Computed values

formula & system & method & remark & E$_a$ relative to separately adsorbed reactants [eV] \\
\hline
reaction H2* + F* → HF* + H* on Ru/Si-terminated CsCl-type RuSi(110) & - & rev-vdW-DF2 & this method missed its lab check & 0.94 \\
surface reaction MoBr$_4$* + Si* ⟶ MoBr$_3$* + SiBr* on the Mo(110) slab & - & RPBE//rev-vdW-DF2 & the barrier may be far too high, as the path may not begin at the reactant's lowest pose; only an estimate, as no saddle converged; a reactant or product has no intact minimum & 1.52 \\
reaction dmpd* + O* → CH3C(CH2)CHC(CH2)CH2* + OH* on Ru(10-15) & dmpd: 2,4-dimethylpentadienyl & rev-vdW-DF2 & this method missed its lab check & 1.76 \\
surface reaction CH$_3$CH(CH$_3$)NCH* + O* ⟶ CH$_3$CH(CH$_3$)NC* + OH* on the Ni(111) slab & - & rev-vdW-DF2 & this method missed its lab check & 1.33 \\
the reaction Al(N(CH3)2)* + H* → Al* + HN(CH3)2* on Al/Sc-terminated Al3Sc(111) & - & RPBE//rev-vdW-DF2 & the saddle is only one stage's, and another may be higher; a lower path, on which other bonds change too, may exist; DFT didn't follow the whole path & 1.66 \\
reaction Cu(P(CH3)3)(acac)* + H* → Cu(P(CH3)3)* + Hacac* on Cu(111) & Hacac: acetylacetone (enol), acac: acetylacetonate & rev-vdW-DF2 & this method missed its lab check; the path may rise further; only an estimate, as no saddle converged & 0.90 \\
reaction TiCl* + H* → Ti* + HCl* on Si-terminated C54-TiSi2(111) & - & r2SCAN+rVV10//rev-vdW-DF2 & the same calculation in rev-vdW-DF2 missed its lab check & 2.28 \\
reaction of surface-bound Mo(NH)Cl$_4$ with one hydrogen adatom that leaves Mo(NH)Cl$_3$ and HCl adsorbed on the Mo/N-terminated (001) face of beta-phase Mo$_2$N & - & optB88-vdW//rev-vdW-DF2 & the same calculation in rev-vdW-DF2 missed its lab check; close to its periodic image, so may depend on the cell's size; only an estimate, as no saddle converged & 3.03 \\
the reaction MoBr* + H* → Mo* + HBr* on Si-terminated tetragonal MoSi2(112) & - & rev-vdW-DF2 & this method missed its lab check & 2.61 \\
reaction H2O* + O* → 2 OH* on Ni-terminated δ-Ni2Si(100) (axes b < a < c) & - & r2SCAN+rVV10//rev-vdW-DF2 & the same calculation in rev-vdW-DF2 missed its lab check & 0.45 \\
reaction H2* + I* → HI* + H* on Al-terminated γ-TiAl(110) & - & rev-vdW-DF2 & this method missed its lab check; probably too high; only an estimate, as no saddle converged & 1.57 \\
conversion of Al(CH$_3$CH(CH$_2$)CH$_3$)3 and TiCl$_4$ into Al(CH$_3$CH(CH$_2$)CH$_3$)3Cl and TiCl$_3$ (all adsorbed) on the aluminum-terminated (110) face of Al$_3$Ti & - & optB88-vdW//rev-vdW-DF2 & the same calculation in rev-vdW-DF2 missed its lab check; the saddle is only one stage's, and another may be higher; DFT didn't follow the whole path & 1.20 \\